compound, symmetry, functional, remark, result
monoclinic zirconium nitride fluoride, "P21/c, No. 14", r2SCAN meta-GGA, -, bulk over shear modulus 2.46; longitudinal sound speed 6.77 km/s; transverse sound speed 3.48 km/s; mean sound speed 3.89 km/s; Debye temperature 497 K; minimum lattice thermal conductivity 1.4 W/(m K)
tetragonal K5NaO2Se, "P4/mmm, No. 123", r2SCAN+rVV10, -, mean electron effective mass 0.54 electron masses
Ba2V2O5, P4/mmm, r2SCAN+U, -, wavelength (dip in reflectance) 690 nm; reflectance (dip in reflectance) 12 %
orthorhombic Y2Co2SiC, "Immm, No. 71", r2SCAN meta-GGA, "With all its spins parallel, the crystal lies 34 meV per spin above this order in r2SCAN, which is far less than in the model. So its spins don't follow the model, and none of these values can be relied on", mean spins with what they induce (Co) 0.70 μB
hexagonal Ti4AuSnN2, "P-6m2, No. 187", r2SCAN meta-GGA, -, interband ε2 (0.5 eV) 78; interband ε2 (0.75 eV) 54; interband ε2 (1 eV) 52; interband ε2 (1.25 eV) 36; interband ε2 (1.5 eV) 24; interband ε2 (2 eV) 23
Fe4Rh, I4/m, r2SCAN meta-GGA, -, nearest neighbours (Fe–Fe) 2.50 Å; nearest neighbours (Fe–Rh) 2.55 Å
Ba2Mg2Zn, C2/c, r2SCAN meta-GGA, -, volume 35.0 Å³ per atom
monoclinic Nd2MgIrO6, "P21/c, No. 14", r2SCAN meta-GGA, -, mean electron effective mass 8.80 electron masses
monoclinic BaBeUS4, "P21/m, No. 11", r2SCAN meta-GGA, -, "sizes of spin moments (with spin-orbit coupling, U) 1.82 μB; net spin moment (with spin-orbit coupling) 1.89 μB per formula unit"
SrSnVF6, P-31c, r2SCAN+U, -, "electrons per atom (filled shells, F 2p) 5.7; band centre from the valence band top (filled shells, F 2p) -6.05 eV"
monoclinic KSr(NH2)3, "P21/c, No. 14", r2SCAN+SOC, -, valence spin splitting 0.00 meV; valence spin splitting coefficient α 0.00 eV Å; conduction spin splitting 0.00 meV; conduction spin splitting coefficient α 0.00 eV Å
tetragonal CuSn2, "I4/mcm, No. 140", r2SCAN meta-GGA, -, states at the Fermi level 0.38 per eV per atom